Crystal, Symmetry, Theory, Incompressibility [GPa]
pyrochlore Sc2Si2O7, -, r2SCAN, 267
BaAs2P, C2/m, r2SCAN+rVV10, 44